Relaxed structures from a DFT study of interstitial H at the perfect screw dislocation in ZnTe (F-43m)

They can include metastable forms and reference structures, such as a clean host or a free molecule. Learned potentials proposed many of the starting structures, and made any amorphous part.

The defect in the dipole's cell (HTe288Zn288, charge -3), relaxed in r2SCAN:
577
Lattice="22.9788 -21.1906 2.1604 22.2197 21.1906 -2.162 0 0 17.2967" pbc="T T T"
Zn 32.444 11.073 -0.991
Te 14.89 10.083 -0.889
Te 29.926 10.23 -0.774
Zn 17.387 10.96 -0.7
Te 17.388 13.606 -0.68
Te 19.922 6.564 -0.577
Te 27.443 6.659 -0.594
Te 22.405 10.129 -0.598
Zn 24.896 11.042 -0.62
Te 24.89 13.689 -0.56
Zn 19.874 14.516 -0.558
Zn 27.383 14.605 -0.639
Zn 22.407 7.479 -0.538
Zn 19.934 3.911 -0.392
Te 19.858 17.162 -0.406
Zn 22.338 18.08 -0.366
Te 22.276 20.723 -0.098
Zn 25.062 0.461 0.016
Te 22.607 -0.476 0.054
Zn 36.491 0.314 0.081
Zn 17.615 0.366 0.066
Zn 22.704 -3.115 0.35
Te 6.153 3.126 0.258
Te 20.225 -4.03 0.432
Te 27.764 -3.927 0.425
Te 15.182 -0.544 0.353
Zn 30.272 -3.01 0.495
Zn 38.792 3.889 0.511
Zn 8.639 4.039 0.48
Zn 15.209 -3.146 0.699
Te 8.605 6.685 0.677
Te 32.824 -7.477 0.836
Te 36.315 2.971 0.752
Zn 33.73 7.52 1.02
Te 11.11 10.158 0.981
Zn 12.717 -6.585 1.084
Zn 11.113 7.505 1.058
Te 33.711 10.171 1.132
Zn 35.354 -6.682 1.167
Te 35.362 -4.061 1.19
Te 12.703 -3.944 1.212
Zn 13.629 10.971 1.244
Te 10.211 -7.47 1.295
Te 13.664 2.936 1.346
Te 16.153 6.525 1.416
Te 31.194 6.749 1.37
Zn 28.658 11.097 1.41
Zn 31.176 4.121 1.49
Te 18.648 10.082 1.479
Te 26.166 10.177 1.532
Te 28.655 13.739 1.496
Zn 16.129 14.479 1.475
Zn 37.844 -3.176 1.596
Zn 7.644 -3.042 1.569
Zn 16.129 3.853 1.608
Te 23.682 6.62 1.636
Zn 18.641 7.427 1.559
Zn 26.172 7.528 1.567
Zn 21.136 10.993 1.559
Te 21.135 13.643 1.601
Zn 23.624 14.557 1.617
Te 5.141 -3.944 1.691
Te 28.723 3.162 1.747
Zn 10.007 0.533 1.756
Te 21.232 3.047 1.806
Zn 23.707 3.972 1.806
Te 23.602 17.203 1.774
Te 7.533 -0.402 1.886
Zn 2.527 0.457 2.039
Te 37.877 -0.57 2.093
Zn 40.304 0.38 2.097
Zn 28.812 0.532 2.104
Te 26.354 -0.423 2.196
Zn 21.346 0.411 2.183
Te 18.894 -0.517 2.262
Te 21.642 -18.134 2.449
Zn 24.123 -17.218 2.414
Zn 4.896 4.008 2.44
Te 23.988 -3.984 2.53
Zn 26.477 -3.067 2.545
Zn 13.789 0.379 2.492
Te 24.081 -14.568 2.616
Zn 18.954 -3.15 2.586
Te 40.105 3.011 2.603
Te 9.891 3.131 2.642
Zn 19.047 -13.742 2.724
Zn 26.574 -13.661 2.655
Te 26.56 -11.008 2.731
Zn 21.531 -10.19 2.733
Te 21.523 -7.541 2.721
Zn 24.015 -6.633 2.68
Te 19.036 -11.091 2.834
Zn 29.058 -10.102 2.845
Te 29.056 -7.449 2.785
Te 16.479 -4.05 2.838
Te 31.577 -3.895 2.759
Te 16.551 -14.633 2.864
Zn 16.493 -6.683 2.907
Zn 31.566 -6.55 2.947
Zn 35.058 3.933 3.011
Zn 14 -10.157 3.087
Te 34.298 -0.504 3.08
Te 34.995 6.593 3.126
Te 13.982 -7.511 3.201
Zn 34.107 -3.091 3.304
Te 12.382 6.604 3.274
Zn 32.443 11.073 3.335
Te 36.611 -7.578 3.365
Zn 11.437 -2.981 3.442
Zn 12.372 3.951 3.356
Te 14.89 10.081 3.44
Zn 8.945 -6.563 3.498
Zn 14.894 7.426 3.538
Te 32.479 3.259 3.616
Zn 29.918 7.596 3.551
Te 29.923 10.233 3.553
Zn 17.388 10.957 3.627
Te 17.389 13.602 3.649
Te 8.931 -3.918 3.678
Te 11.434 -0.355 3.74
Te 19.921 6.565 3.746
Te 27.434 6.673 3.736
Te 22.405 10.129 3.725
Zn 24.896 11.041 3.702
Zn 27.383 14.604 3.685
Te 39.104 -4.076 3.769
Te 17.459 2.991 3.837
Zn 22.405 7.479 3.785
Te 24.891 13.688 3.763
Zn 19.874 14.513 3.768
Zn 41.575 -3.154 3.932
Zn 3.871 -3.068 3.888
Zn 19.932 3.912 3.927
Zn 27.445 4.029 3.893
Te 19.856 17.158 3.922
Zn 32.291 0.694 3.957
Te 24.974 3.1 3.995
Zn 22.336 18.077 3.96
Zn 6.266 0.493 4.11
Te 41.545 -0.511 4.236
Te 3.786 -0.426 4.164
Te 22.271 20.719 4.235
Zn 36.426 0.315 4.346
Zn 44.002 0.416 4.263
Zn 25.082 0.461 4.319
Te 22.621 -0.474 4.366
Te 30.014 -0.411 4.374
Zn 17.608 0.366 4.385
Te 25.39 -18.094 4.549
Te 6.152 3.126 4.583
Zn 20.362 -17.261 4.656
Zn 22.71 -3.114 4.669
Te 15.176 -0.545 4.676
Te 27.832 -14.532 4.813
Zn 22.814 -13.704 4.795
Te 20.23 -4.03 4.753
Te 27.755 -3.938 4.755
Zn 38.784 3.879 4.833
Zn 8.638 4.039 4.804
Te 20.323 -14.61 4.857
Te 22.799 -11.054 4.887
Zn 25.294 -10.148 4.889
Te 25.284 -7.496 4.855
Zn 20.252 -6.674 4.885
Zn 27.782 -6.591 4.922
Zn 30.27 -3.07 4.853
Zn 30.326 -13.633 4.984
Te 30.315 -10.982 5.028
Zn 17.768 -10.213 5.018
Te 17.761 -7.57 5.049
Zn 15.206 -3.147 5.023
Te 8.605 6.685 5
Zn 15.285 -13.73 5.069
Te 36.297 2.96 5.075
Te 15.261 -11.075 5.209
Te 32.822 -7.474 5.16
Zn 32.825 -10.126 5.261
Zn 33.727 7.505 5.343
Te 11.11 10.158 5.304
Zn 12.716 -6.586 5.409
Zn 11.114 7.505 5.381
Zn 35.347 -6.665 5.486
Te 35.347 -4.036 5.505
Te 12.701 -3.945 5.536
Te 33.707 10.157 5.453
Te 10.21 -7.471 5.62
Zn 13.625 10.983 5.566
Te 13.665 2.936 5.672
Te 16.155 6.522 5.741
Te 31.192 6.725 5.685
Zn 28.655 11.099 5.737
Zn 31.162 4.097 5.8
Te 18.65 10.079 5.805
Te 28.654 13.74 5.821
Zn 16.123 14.485 5.798
Zn 37.836 -3.17 5.92
Zn 7.645 -3.043 5.893
Zn 16.131 3.85 5.933
Zn 18.643 7.424 5.885
Zn 26.161 7.537 5.898
Te 26.162 10.183 5.858
Zn 21.138 10.99 5.885
Te 21.138 13.639 5.926
Zn 23.626 14.554 5.941
Te 5.142 -3.944 6.014
Te 23.676 6.62 5.96
Zn 10.01 0.534 6.081
Te 21.222 3.046 6.128
Te 28.704 3.155 6.074
Zn 23.693 3.973 6.132
Te 23.605 17.2 6.096
Te 7.536 -0.402 6.21
Te 37.823 -0.559 6.383
Zn 40.264 0.374 6.418
Zn 2.523 0.455 6.367
Te 26.318 -0.433 6.526
Zn 21.337 0.409 6.489
Zn 28.76 0.532 6.485
Te 18.887 -0.521 6.577
Zn 24.123 -17.22 6.74
Te 21.643 -18.136 6.779
Zn 13.791 0.379 6.819
Zn 4.895 4.005 6.765
Te 24.08 -14.57 6.942
Te 23.98 -3.99 6.856
Zn 18.951 -3.154 6.905
Zn 26.467 -3.076 6.878
Te 40.088 3.006 6.931
Zn 19.041 -13.749 7.048
Zn 26.573 -13.664 6.98
Te 21.518 -7.546 7.045
Zn 24.01 -6.639 7.005
Te 9.893 3.132 6.966
Te 26.558 -11.012 7.056
Zn 21.526 -10.195 7.057
Te 29.051 -7.455 7.113
Te 31.571 -3.91 7.103
Te 16.543 -14.643 7.188
Te 19.031 -11.097 7.158
Zn 29.057 -10.107 7.171
Zn 16.49 -6.687 7.229
Te 16.476 -4.054 7.16
Zn 31.563 -6.566 7.278
Zn 35.038 3.926 7.35
Zn 13.996 -10.165 7.41
Te 34.255 -0.493 7.425
Te 13.979 -7.519 7.524
Te 34.988 6.587 7.453
Zn 34.1 -3.087 7.636
Te 12.382 6.605 7.598
Te 36.601 -7.562 7.687
Zn 12.373 3.952 7.681
Zn 32.442 11.066 7.658
Zn 8.945 -6.564 7.824
Zn 11.437 -2.981 7.767
Te 14.89 10.083 7.759
Te 32.459 3.262 7.94
Zn 14.895 7.427 7.86
Zn 29.917 7.585 7.871
Te 29.923 10.224 7.872
Zn 17.387 10.96 7.949
Te 8.931 -3.919 8.003
Zn 24.895 11.041 8.032
Te 17.389 13.606 7.968
Zn 27.382 14.606 8.01
Te 39.092 -4.07 8.091
Te 11.436 -0.355 8.065
Te 19.922 6.561 8.073
Te 27.428 6.674 8.058
Zn 22.406 7.476 8.115
Te 22.405 10.127 8.052
Te 24.89 13.688 8.089
Zn 19.875 14.514 8.09
Zn 3.873 -3.07 8.212
Te 17.462 2.989 8.164
Zn 27.429 4.032 8.227
Te 19.858 17.158 8.24
Zn 41.565 -3.152 8.256
Zn 32.264 0.705 8.347
Te 24.959 3.099 8.316
Zn 19.935 3.908 8.258
Zn 22.338 18.075 8.281
Zn 6.271 0.493 8.433
Te 3.792 -0.428 8.486
Te 22.276 20.719 8.545
Te 41.509 -0.512 8.562
Zn 43.973 0.411 8.587
Zn 25.026 0.46 8.635
Te 22.581 -0.483 8.682
Te 29.99 -0.424 8.7
Zn 36.416 0.319 8.665
Zn 17.614 0.363 8.71
Te 25.388 -18.097 8.875
Te 6.154 3.126 8.907
Zn 20.348 -17.268 8.981
Zn 22.695 -3.122 8.992
Te 15.181 -0.547 9.001
Te 27.83 -14.536 9.138
Zn 22.808 -13.71 9.12
Te 20.218 -4.037 9.076
Te 27.743 -3.945 9.085
Zn 8.639 4.038 9.128
Te 20.315 -14.617 9.181
Te 22.793 -11.059 9.211
Zn 25.289 -10.154 9.214
Te 25.278 -7.503 9.18
Zn 20.244 -6.681 9.208
Zn 30.259 -3.086 9.197
Zn 38.759 3.874 9.163
Zn 30.325 -13.637 9.308
Zn 17.762 -10.219 9.342
Zn 27.775 -6.599 9.251
Zn 15.207 -3.149 9.346
Te 8.605 6.684 9.325
Zn 15.278 -13.737 9.395
Te 30.314 -10.988 9.352
Te 17.754 -7.576 9.372
Te 36.275 2.956 9.411
Te 15.256 -11.081 9.533
Te 32.821 -7.485 9.487
Zn 32.826 -10.134 9.586
Te 11.11 10.157 9.63
Zn 12.715 -6.59 9.732
Zn 11.114 7.504 9.707
Zn 33.718 7.5 9.675
Zn 35.338 -6.649 9.813
Te 35.33 -4.018 9.841
Te 33.705 10.155 9.778
Te 10.21 -7.476 9.943
Te 12.701 -3.948 9.86
Zn 13.628 10.979 9.885
Te 13.666 2.935 9.995
Te 31.183 6.725 10.007
Zn 31.152 4.096 10.148
Te 16.155 6.523 10.065
Te 18.649 10.081 10.128
Zn 28.655 11.098 10.057
Te 28.655 13.739 10.143
Zn 16.126 14.491 10.118
Zn 37.825 -3.154 10.24
Zn 7.645 -3.042 10.218
Zn 18.642 7.425 10.21
Zn 26.167 7.53 10.232
Te 26.164 10.178 10.184
Zn 21.137 10.992 10.21
Te 21.136 13.641 10.25
Te 5.142 -3.944 10.339
Zn 16.131 3.85 10.257
Te 23.68 6.616 10.288
Zn 23.625 14.556 10.266
Zn 10.011 0.533 10.408
Te 28.686 3.151 10.391
Te 23.604 17.202 10.42
Te 7.537 -0.402 10.535
Te 21.23 3.044 10.459
Zn 23.705 3.968 10.471
Te 37.752 -0.565 10.735
Zn 40.199 0.357 10.745
Zn 2.527 0.455 10.685
Te 26.249 -0.445 10.827
Zn 21.338 0.407 10.826
Zn 28.678 0.523 10.764
Te 18.888 -0.522 10.906
Te 21.631 -18.141 11.103
Zn 24.115 -17.226 11.065
Zn 13.793 0.378 11.142
Zn 4.895 4.005 11.088
Te 23.96 -4.001 11.178
Zn 18.949 -3.155 11.232
Zn 26.444 -3.084 11.202
Te 24.075 -14.576 11.265
Zn 26.569 -13.67 11.303
Zn 23.999 -6.648 11.329
Te 40.072 2.997 11.255
Te 9.893 3.131 11.291
Zn 19.033 -13.755 11.373
Te 26.554 -11.018 11.38
Zn 21.519 -10.202 11.381
Te 21.508 -7.553 11.369
Te 29.047 -7.465 11.438
Te 31.573 -3.927 11.425
Te 16.535 -14.648 11.515
Te 19.024 -11.102 11.482
Zn 29.053 -10.114 11.494
Te 16.474 -4.056 11.485
Zn 16.488 -6.689 11.554
Zn 31.56 -6.574 11.602
Zn 13.993 -10.168 11.735
Zn 34.957 3.908 11.701
Te 13.977 -7.521 11.848
Te 34.113 -0.437 11.847
Te 34.982 6.579 11.78
Te 12.382 6.604 11.922
Te 36.608 -7.568 11.999
Zn 34.095 -3.031 11.975
Zn 12.374 3.951 12.005
Zn 32.443 11.071 11.981
Zn 8.945 -6.564 12.146
Zn 11.438 -2.981 12.09
Te 14.89 10.083 12.082
Te 32.424 3.196 12.239
Zn 14.895 7.428 12.183
Zn 29.916 7.595 12.191
Te 29.923 10.233 12.194
Te 8.932 -3.919 12.327
Zn 17.387 10.961 12.272
Te 17.388 13.607 12.291
Zn 27.383 14.604 12.334
Te 39.099 -4.065 12.406
Te 11.438 -0.356 12.39
Te 19.923 6.563 12.397
Te 27.437 6.661 12.387
Zn 22.408 7.477 12.44
Te 22.406 10.128 12.376
Zn 24.896 11.042 12.355
Te 24.89 13.689 12.413
Zn 19.873 14.516 12.414
Zn 3.872 -3.069 12.536
Te 17.462 2.99 12.489
Zn 41.571 -3.152 12.575
Zn 19.935 3.909 12.583
Zn 27.467 4.01 12.581
Te 19.858 17.162 12.564
Zn 22.338 18.079 12.605
Te 24.982 3.096 12.653
Te 3.789 -0.427 12.809
Zn 6.269 0.493 12.757
Te 29.847 -0.5 12.915
Te 41.534 -0.509 12.852
Zn 43.993 0.415 12.896
Te 22.273 20.722 12.868
Te 22.593 -0.481 13.019
Zn 17.615 0.365 13.038
Zn 25.046 0.456 12.982
Zn 36.27 0.287 13.109
Zn 32.191 0.642 13.133
Te 25.388 -18.097 13.197
Te 6.153 3.126 13.231
Zn 20.334 -17.277 13.305
Zn 22.696 -3.121 13.322
Te 15.183 -0.546 13.326
Zn 22.802 -13.718 13.443
Te 20.218 -4.037 13.403
Te 27.705 -3.982 13.405
Te 20.31 -14.624 13.505
Te 27.83 -14.535 13.462
Te 22.786 -11.068 13.535
Zn 25.281 -10.166 13.537
Te 25.262 -7.519 13.504
Zn 20.244 -6.681 13.534
Zn 30.203 -3.096 13.476
Zn 38.755 3.873 13.486
Zn 8.639 4.038 13.453
Zn 30.325 -13.636 13.632
Zn 27.757 -6.623 13.573
Te 8.605 6.684 13.65
Zn 15.268 -13.741 13.722
Te 30.315 -10.987 13.677
Zn 17.76 -10.22 13.667
Te 17.754 -7.576 13.697
Zn 15.208 -3.148 13.672
Te 36.265 2.969 13.744
Te 32.826 -7.481 13.812
Te 15.254 -11.083 13.858
Zn 32.826 -10.131 13.912
Zn 11.114 7.504 14.031
Zn 33.724 7.516 13.991
Te 11.111 10.158 13.955
Zn 35.351 -6.662 14.125
Zn 12.716 -6.587 14.056
Te 35.358 -4.038 14.143
Te 33.711 10.169 14.101
Te 12.703 -3.946 14.184
Zn 13.629 10.978 14.211
Te 10.21 -7.472 14.266
Te 13.666 2.936 14.319
Te 31.191 6.754 14.325
Zn 31.233 4.126 14.444
Te 16.154 6.524 14.388
Zn 28.658 11.097 14.383
Zn 16.126 14.488 14.443
Zn 7.645 -3.043 14.541
Zn 18.642 7.426 14.533
Zn 26.172 7.532 14.549
Te 18.649 10.082 14.452
Te 26.166 10.18 14.507
Zn 21.137 10.993 14.533
Te 28.656 13.739 14.469
Zn 37.84 -3.151 14.563
Zn 16.131 3.851 14.581
Te 23.683 6.617 14.612
Te 21.136 13.643 14.573
Zn 23.624 14.557 14.59
Te 5.142 -3.945 14.663
Zn 10.01 0.533 14.73
H 31.931 0.974 14.703
Te 28.766 3.113 14.718
Te 23.603 17.204 14.745
Te 21.231 3.045 14.783
Zn 23.706 3.968 14.79
Te 7.536 -0.402 14.859
Te 37.859 -0.547 15.028
Zn 40.289 0.381 15.043
Zn 2.525 0.456 15.009
Zn 28.751 0.449 15.092
Te 18.893 -0.519 15.235
Te 26.283 -0.441 15.18
Zn 21.346 0.409 15.158
Te 21.637 -18.138 15.422
Zn 24.119 -17.222 15.386
Zn 4.896 4.006 15.412
Te 23.966 -3.998 15.506
Zn 26.449 -3.076 15.528
Zn 13.792 0.378 15.465
Te 24.078 -14.573 15.588
Zn 26.571 -13.666 15.627
Zn 18.953 -3.151 15.558
Te 40.095 3.012 15.571
Te 9.892 3.131 15.615
Zn 19.034 -13.753 15.695
Te 26.557 -11.014 15.704
Zn 21.521 -10.199 15.705
Te 21.512 -7.551 15.694
Zn 24.002 -6.644 15.655
Te 31.575 -3.903 15.724
Te 16.537 -14.645 15.838
Te 19.027 -11.099 15.806
Zn 29.056 -10.108 15.819
Te 29.052 -7.458 15.76
Te 16.478 -4.051 15.81
Zn 16.492 -6.684 15.879
Zn 31.562 -6.552 15.92
Zn 35.059 3.972 16.003
Zn 13.998 -10.158 16.058
Te 35.008 6.629 16.103
Te 13.981 -7.512 16.172
Te 34.392 -0.553 16.183
Te 12.382 6.604 16.247
Te 36.608 -7.57 16.326
Zn 34.119 -3.114 16.287
Zn 32.256 0.79 16.332
Zn 12.372 3.951 16.328
Zn 11.438 -2.98 16.415
Zn 8.946 -6.563 16.471
Zn 14.894 7.428 16.508
Zn 29.925 7.59 16.516
Te 32.508 3.367 16.613
Te 39.104 -4.066 16.732
Te 8.932 -3.918 16.651
Te 11.437 -0.355 16.714
Te 17.461 2.991 16.812
Zn 27.475 4.007 16.84
Zn 3.871 -3.069 16.86
Zn 41.575 -3.148 16.901
Te 24.989 3.099 16.97
Te 3.787 -0.426 17.133
Zn 6.267 0.494 17.081
Te 41.541 -0.504 17.19
Zn 44 0.418 17.227
Te 30.088 -0.371 17.294
Te 25.389 -18.095 17.52
Zn 20.352 -17.261 17.625
Te 20.32 -14.61 17.828
Te 27.831 -14.534 17.786
Zn 22.812 -13.704 17.767
Te 25.286 -7.494 17.826
Te 22.798 -11.053 17.858
Zn 25.294 -10.146 17.861
Zn 20.251 -6.673 17.859
Zn 27.784 -6.58 17.892
Zn 15.294 -13.712 18.043
Zn 30.325 -13.635 17.956
Te 30.315 -10.985 18.001
Zn 17.772 -10.207 17.991
Te 17.761 -7.566 18.022
Te 15.267 -11.061 18.182
Zn 32.825 -10.127 18.234
